Computed values

Compound, Symmetry, Method, Remark, Result
FeRhPd2, P4mm, DFT (r2SCAN), -, stiffness matrix element C11 280 GPa; stiffness matrix element C12 91.9 GPa; stiffness matrix element C13 179 GPa; stiffness matrix element C33 234 GPa; stiffness matrix element C44 91.9 GPa; stiffness matrix element C66 50.1 GPa
Ca3Pt2Ge3, Cmcm, DFT (r2SCAN), -, stiffness matrix element C11 148 GPa; stiffness matrix element C12 50.8 GPa; stiffness matrix element C13 55.1 GPa; stiffness matrix element C22 109 GPa; stiffness matrix element C23 47.3 GPa; stiffness matrix element C33 128 GPa
RhAlLa₂O₆, Fm3̄m, DFT (r2SCAN), -, stiffness matrix element C11 399 GPa; stiffness matrix element C12 113 GPa; stiffness matrix element C44 73.6 GPa
ZnSiP, C2/m, DFT (r2SCAN), -, stiffness matrix element C46 -4.3 GPa
AlFeMnSi, Pmmm, DFT (r2SCAN), -, stiffness matrix element C11 238 GPa; stiffness matrix element C12 76.9 GPa; stiffness matrix element C13 89.7 GPa; stiffness matrix element C22 244 GPa; stiffness matrix element C23 134 GPa; stiffness matrix element C33 232 GPa
Nb₂P₄O₁₅, P2₁, DFT (r2SCAN), -, stiffness matrix element C44 51.0 GPa; stiffness matrix element C55 37.2 GPa; stiffness matrix element C66 52.9 GPa; stiffness matrix element C15 -9.6 GPa; stiffness matrix element C25 -4.2 GPa; stiffness matrix element C35 -2.4 GPa
SnAu₂Mg, Cmcm, DFT (r2SCAN), -, stiffness matrix element C11 101 GPa; stiffness matrix element C12 73.8 GPa; stiffness matrix element C13 86.8 GPa; stiffness matrix element C22 108 GPa; stiffness matrix element C23 66.2 GPa; stiffness matrix element C33 120 GPa
Rh4Si3P, Pm, DFT (r2SCAN), -, stiffness matrix element C11 421 GPa; stiffness matrix element C12 114 GPa; stiffness matrix element C13 124 GPa; stiffness matrix element C22 266 GPa; stiffness matrix element C23 169 GPa; stiffness matrix element C33 365 GPa
C₁₄H₂₀N₂NaO₂P, Cc, r²SCAN+rVV10, -, stiffness matrix element C46 1.7 GPa
AlScTe₃, Ama2, r²SCAN+rVV10, elastically unstable, stiffness matrix element C44 -5.5 GPa; stiffness matrix element C55 22.3 GPa; stiffness matrix element C66 12.4 GPa
ScZrCoIr, F-43m, DFT (r2SCAN), -, stiffness matrix element C11 250 GPa; stiffness matrix element C12 111 GPa; stiffness matrix element C44 77.4 GPa
orthorhombic W₃Y₂O₁₂, -, DFT (r2SCAN), -, stiffness matrix element C11 42.1 GPa; stiffness matrix element C12 12.0 GPa; stiffness matrix element C13 12.4 GPa; stiffness matrix element C22 75.6 GPa; stiffness matrix element C23 47.5 GPa; stiffness matrix element C33 78.1 GPa
In₂Ba₅, Ibam, DFT (r2SCAN), -, stiffness matrix element C44 11.9 GPa; stiffness matrix element C55 10.5 GPa; stiffness matrix element C66 10.0 GPa
ZnHgSe₂, Pna2₁, r²SCAN+rVV10, -, stiffness matrix element C11 85.6 GPa; stiffness matrix element C12 49.9 GPa; stiffness matrix element C13 39.6 GPa; stiffness matrix element C22 87.3 GPa; stiffness matrix element C23 41.1 GPa; stiffness matrix element C33 106 GPa
PrTe2Se, Cmcm, r²SCAN+rVV10, -, stiffness matrix element C11 117 GPa; stiffness matrix element C12 10.0 GPa; stiffness matrix element C13 73.9 GPa; stiffness matrix element C22 60.3 GPa; stiffness matrix element C23 10.4 GPa; stiffness matrix element C33 116 GPa
AgVP2S6, P2/c, r²SCAN+rVV10, -, stiffness matrix element C44 20.9 GPa; stiffness matrix element C55 12.1 GPa; stiffness matrix element C66 9.5 GPa; stiffness matrix element C15 2.3 GPa; stiffness matrix element C25 -7.8 GPa; stiffness matrix element C35 -19.0 GPa
Pd₃P₂S₈, P3̄m1, r²SCAN+rVV10, -, stiffness matrix element C11 28.5 GPa; stiffness matrix element C12 11.0 GPa; stiffness matrix element C13 14.8 GPa; stiffness matrix element C33 34.9 GPa; stiffness matrix element C44 15.4 GPa; stiffness matrix element C14 2.1 GPa
C₂₂H₁₂MnO₈, P1̄, r²SCAN+rVV10, -, stiffness matrix element C11 35.1 GPa; stiffness matrix element C12 29.2 GPa; stiffness matrix element C13 38.6 GPa; stiffness matrix element C22 80.7 GPa; stiffness matrix element C23 54.5 GPa; stiffness matrix element C33 110 GPa
C₇H₆AgNO₂, Pna2₁, r²SCAN+rVV10, -, stiffness matrix element C11 27.7 GPa; stiffness matrix element C12 11.4 GPa; stiffness matrix element C13 17.4 GPa; stiffness matrix element C22 20.8 GPa; stiffness matrix element C23 14.1 GPa; stiffness matrix element C33 20.5 GPa
NbV₃P₆O₂₄, P1, r²SCAN+U, -, stiffness matrix element C24 5.5 GPa; stiffness matrix element C25 -5.4 GPa; stiffness matrix element C26 2.1 GPa; stiffness matrix element C34 -0.2 GPa; stiffness matrix element C35 -5.5 GPa; stiffness matrix element C36 2.6 GPa
ZnTe, P6422, r²SCAN+rVV10, -, stiffness matrix element C11 94.7 GPa; stiffness matrix element C12 32.3 GPa; stiffness matrix element C13 40.4 GPa; stiffness matrix element C33 101 GPa; stiffness matrix element C44 33.4 GPa
TlKO, C2/m, DFT (r2SCAN), -, stiffness matrix element C44 16.3 GPa; stiffness matrix element C55 12.0 GPa; stiffness matrix element C66 9.0 GPa; stiffness matrix element C15 1.6 GPa; stiffness matrix element C25 -4.8 GPa; stiffness matrix element C35 -3.7 GPa
BaF₃, P2₁/m, DFT (r2SCAN), -, stiffness matrix element C44 41.2 GPa; stiffness matrix element C55 27.4 GPa; stiffness matrix element C66 10.4 GPa; stiffness matrix element C15 -17.1 GPa; stiffness matrix element C25 -10.8 GPa; stiffness matrix element C35 -10.3 GPa
WNb₂TaSe₈, Imm2, r²SCAN+rVV10, -, stiffness matrix element C44 11.4 GPa; stiffness matrix element C55 58.8 GPa; stiffness matrix element C66 11.0 GPa
ZnRu₂P, Cmcm, DFT (r2SCAN), -, stiffness matrix element C11 293 GPa; stiffness matrix element C12 157 GPa; stiffness matrix element C13 148 GPa; stiffness matrix element C22 269 GPa; stiffness matrix element C23 163 GPa; stiffness matrix element C33 381 GPa
Al₆Sc₅Y, Immm, DFT (r2SCAN), -, stiffness matrix element C11 174 GPa; stiffness matrix element C12 70.7 GPa; stiffness matrix element C13 -8.3 GPa; stiffness matrix element C22 97.4 GPa; stiffness matrix element C23 67.8 GPa; stiffness matrix element C33 173 GPa
TiRhSi, Pnma, DFT (r2SCAN), -, stiffness matrix element C11 301 GPa; stiffness matrix element C12 143 GPa; stiffness matrix element C13 125 GPa; stiffness matrix element C22 293 GPa; stiffness matrix element C23 171 GPa; stiffness matrix element C33 356 GPa
Sn₃Zn₆Ca₂, P6̄2m, DFT (r2SCAN), -, stiffness matrix element C11 110 GPa; stiffness matrix element C12 49.1 GPa; stiffness matrix element C13 16.9 GPa; stiffness matrix element C33 101 GPa; stiffness matrix element C44 14.1 GPa
Sn₄Ag₄Pr₃, Immm, DFT (r2SCAN), -, stiffness matrix element C44 39.7 GPa; stiffness matrix element C55 40.1 GPa; stiffness matrix element C66 57.8 GPa
Co₅Fe₃, P4/mmm, DFT (r2SCAN), -, stiffness matrix element C11 284 GPa; stiffness matrix element C12 162 GPa; stiffness matrix element C13 154 GPa; stiffness matrix element C33 282 GPa; stiffness matrix element C44 146 GPa; stiffness matrix element C66 146 GPa
CaAl2Si2-type BaCd2As2, P-3m1, r²SCAN+rVV10, -, stiffness matrix element C11 101 GPa; stiffness matrix element C12 31.5 GPa; stiffness matrix element C13 30.6 GPa; stiffness matrix element C33 89.9 GPa; stiffness matrix element C44 26.9 GPa; stiffness matrix element C14 5.7 GPa
HgRb₂O₂, I4/mmm, DFT (r2SCAN), -, stiffness matrix element C11 37.4 GPa; stiffness matrix element C12 18.5 GPa; stiffness matrix element C13 21.6 GPa; stiffness matrix element C33 81.6 GPa; stiffness matrix element C44 8.9 GPa; stiffness matrix element C66 19.6 GPa